formula & symmetry & system & method & remark & result \\
\hline
Heusler ScPd2In & Fm-3m & - & BEEF-vdW & - & density of states within about 0.2 eV of the Fermi level 0.544 states/eV per atom; mean Fermi velocity 6.116 10⁵ m/s \\
LiLaScCd & F-43m & - & PET-OMat-S (machine-learned potential) & without LO-TO splitting & highest zone-center phonon frequency 265 cm⁻¹ \\
RbNaIn2Br4 & P2/m & lattice parameters set to KNaIn2Br4 values & EV93 & - & mean electronic relative permittivity 3.623; long-wavelength refractive index (mean over directions) 1.903 \\
chalcopyrite BeGeN2 & - & - & TPSS & - & volume 9.5 Å³ per atom \\